First-principles data

## Sr2P2S6 [P21/c], element: P
an NMR calculation (GIPAW in PBEsol) results
Ω_max(³¹P): 28 ppm